Calculated properties

detailed balance with unit sticking on optB88-vdW//rev-vdW-DF2 run on CH2CO* on Ru(10-15) (remark: the same calculation in rev-vdW-DF2 missed its lab check on binding energies) finished: log10(k_des/s⁻¹) at 200 °C = -5.5, log10(k_des/s⁻¹) at 300 °C = -1.4, log10(k_des/s⁻¹) at 400 °C = 1.4
detailed balance with unit sticking on r2SCAN+rVV10//rev-vdW-DF2 run on CH2NH* on Mo(321) (remark: the same calculation in rev-vdW-DF2 missed its lab check on binding energies) finished: log10(k_des/s⁻¹) at 200 °C = -13.7, log10(k_des/s⁻¹) at 300 °C = -8.3, log10(k_des/s⁻¹) at 400 °C = -4.5
detailed balance with unit sticking on RPBE//rev-vdW-DF2 run on MoF3 adsorbate on a Mo/Si-terminated (110) slab of tetragonal MoSi2 (remark: the same calculation in rev-vdW-DF2 missed its lab check on binding energies) finished: log10(k_des/s⁻¹) at 200 °C = -10.9, log10(k_des/s⁻¹) at 300 °C = -5.9, log10(k_des/s⁻¹) at 400 °C = -2.5